Simulation summary

dried a-SiO$_{2}$ with strained, exposed Si atoms and 1.4 free OH groups per nm², C atom (in C6H16HfN2; bonded to 3 H and C; one of 2 alike) of reacted Hf(NEtMe)4 (split into C6H16HfN2 (on O and Si) and 2 × C3H8N (on Si)), surface coverage 0.69 nm⁻² by PBEsol ΔSCF on r2SCAN+rVV10 geometries (remark: its lab check passed, but had no case like this; one small patch, and a learned potential made the glass; the surface is metastable, as it has a lower form; other products may be lower) → core-level C 1s binding energy (from the vacuum level of the adsorbate-free surface, calibrated to one measured line) 290.01 eV
amorphous InGaZnO4 of low density (5.24 g/cm³), In atom (neighbours O at 2.02, 2.16, 2.20 and 2.38 Å; nearest metal In at 3.11 Å; 2.03 Å from the defect) with the most spin in its sphere at an O vacancy (charge +1; the missing O was bonded to 3 In and 1 Zn; nearest metals In at 1.6 Å, In at 2.0 Å, In at 2.8 Å, Zn at 2.8 Å and Zn at 3.3 Å) by r2SCAN (remark: not checked against measurements; a learned potential made the glass; this method's Ga and In couplings were 30 to 70% too small in two measured radicals; the isotropic part lacks core polarization; this form is never the stable one in HSE06) → isotropic ¹¹⁵In hyperfine coupling 1830 MHz, principal ¹¹⁵In hyperfine value (smallest in size) 1764 MHz, principal ¹¹⁵In hyperfine value (middle in size) 1766 MHz, principal ¹¹⁵In hyperfine value (largest in size) 1960 MHz